DFT results

YPt2In (space group P63/mmc) | r2SCAN | dω/dP of the highest-frequency phonon: 2.8 cm-1/GPa | Gruneisen parameter of the highest phonon mode: 2.14 | minimum Grüneisen coefficient of vibrational modes with wavenumbers of at least 50 cm-1: 1.3 | B: 133 GPa
AlMoO3 (space group P21/m) | r²SCAN+U | dω/dP of the highest-frequency phonon: 5.5 cm-1/GPa | Gruneisen parameter of the highest phonon mode: 0.76 | minimum Grüneisen coefficient of vibrational modes with wavenumbers of at least 50 cm-1: -0.21 | B: 115 GPa